DFT results

crystal & case & functional & remark & activation energy from the adsorbed reactant [eV] \\
\hline
reaction Rh(CH2CHCHCH2)(Cp)* → Rh(CH2CHCCH2)(Cp)* + H* on Rh(211) precovered with 7.9 O per nm² & surface cell area 1.78 nm² & RPBE//rev-vdW-DF2 & the surface itself rearranges; the layer rearranges into a higher form than its reference, and a lower one may exist; the reactant is unbound in this method, so this means little & 0.68 \\